Task: estimate the r2SCAN+rVV10 result for Ge1 Hf1 Se3 (Pnma, orthorhombic).
Answer: net magnetic moment μ 0.00 μ_B/atom